Calculated properties

surface reaction cyclo[CH<sub>2</sub>CH<sub>2</sub>CH<sub>2</sub>CH<sub>2</sub>CH<sub>2</sub>CH<sub>2</sub>CH<sub>2</sub>CH<sub>2</sub>](ads) → cyclo[CH<sub>2</sub>CH<sub>2</sub>CH<sub>2</sub>CH<sub>2</sub>CH<sub>2</sub>CH<sub>2</sub>CH<sub>2</sub>CH](ads) + H(ads) on Ir(100) by r2SCAN+rVV10//rev-vdW-DF2 (remark: not checked against measurements) -> energy change of the surface reaction, each species adsorbed on its own -0.44 eV
dissociation of adsorbed CH<sub>3</sub>CH<sub>2</sub>I into adsorbed CH<sub>3</sub>CHI and H on CO-precovered Rh(111) (9.9 CO per nm²), supercell area of 1.01 nm² by r2SCAN+rVV10//rev-vdW-DF2 (remark: not checked against measurements; the layer rearranges into a higher form than its reference, and a lower one may exist; an adsorbed state may be short-lived; the slab's lower magnetic state isn't used) -> energy change of the surface reaction, each species adsorbed on its own 0.66 eV
amorphous Si3N4 with 4.3 NH2 and 4.3 NH per nm², etch step (*N)2SiF2 + HF(g) + H2O(g) → (*N)SiF3 + *NH + H2O(g) (HF breaking the Si-N back bond, with H2O as the proton's relay; once the site has reacted with 1 HF), at the Si that starts bonded to F at 1.59, F at 1.60, N at 1.71 and N at 1.73 Å, whose 1.71 Å bond breaks, 1.16 nm² cell by rev-vdW-DF2//r2SCAN+rVV10 (remark: not checked against measurements; one patch of a glass that a learned potential made; one site of one small amorphous model; the surface is metastable, as it has a lower form) -> ΔE<sub>rxn</sub> (separated reactants → separated products, best site found) -1.33 eV
SiCl<sub>2</sub>N(CH<sub>3</sub>)<sub>2</sub>(ads) → N(CH<sub>3</sub>)<sub>2</sub>(ads) + SiCl<sub>2</sub>(ads) on Mo<sub>5</sub>Si<sub>3</sub>(110) with Si termination by optB88-vdW//rev-vdW-DF2 (remark: not checked against measurements) -> energy change of the surface reaction, each species adsorbed on its own -0.49 eV
dissociation of adsorbed HCOOH into adsorbed COOH and H on CO-precovered Ru(10-15) (8.9 CO per nm²), supercell area of 1.35 nm² by r2SCAN+rVV10//rev-vdW-DF2 (remark: not checked against measurements; the layer rearranges into a higher form than its reference, and a lower one may exist; the search may have missed a lower arrangement of the layer) -> energy change of the surface reaction, each species adsorbed on its own -0.09 eV
hydroxylated TiO<sub>2</sub> (anatase) (001), 4.7 terminal OH/nm^2, reaction O-H* + O-Ti(NEt2)3* → (O)2Ti(NEt2)2* + HNEt2 (later ligand exchange; following O-H* + Ti(NEt2)4 → O-Ti(NEt2)3* + HNEt2; the grafted Ti is bonded to one O of the surface), 1.28 nm² supercell by RPBE//r2SCAN+rVV10 (remark: not checked against measurements) -> ΔE<sub>r</sub> at the best site identified, products at infinite separation -1.13 eV
hydrogenated amorphous SiCN with 21 atomic percent hydrogen (simulated as Si<sub>46</sub>N<sub>32</sub>C<sub>26</sub>H<sub>28</sub>), reaction Si-H + H2 → Si-H + H2 of one molecule with one Si-H bond, attack at Si bearing 1 H, 1 N and 2 C, leaving H attached to 1 Si, at one 1.49 Å bond selected for a low-energy TS by rev-vdW-DF2 on r2SCAN+rVV10 geometries (remark: the same calculation in r2SCAN+rVV10 missed its lab check on reaction energies; the glass is a bond-switching model; this glass's gap and easiest reactions may be those of defects; an exchange, so it measures only a rearrangement of the glass) -> reaction energy (relative to the gas-phase molecule and pristine glass, by-product in the gas phase, negative if exothermic) 0.00 eV
hydrogenated amorphous silicon (a-Si:H) containing 10% hydrogen (H<sub>12</sub>Si<sub>108</sub> supercell), reaction Si-H + HCl → Si-Cl + H2 of one molecule with one Si-H bond, single bond picked as typical, 1.49 Å, attacked Si with H/Si neighbour counts 2/2, leaving H with 1 Si neighbours by PBE0-D3(BJ) on r2SCAN+rVV10 geometries (remark: the same calculation in r2SCAN+rVV10 missed its lab check on reaction energies; a learned potential made the glass; some cells of the glass have a lower form) -> reaction energy (relative to the gas-phase molecule and pristine glass, by-product in the gas phase, negative if exothermic) -0.25 eV